Computed values

c-boron nitride, (V_B–S_N) defect complex, charge +1, spin 1/2, about Cs symmetry, nucleus: N with 3 B at 1.53 to 1.56 Å, 2.86 Å from the atom with the most spin by DFT-HSE06 (remark: may be spin-contaminated) → net p spin on the atom (in its PAW sphere) -0.385 electrons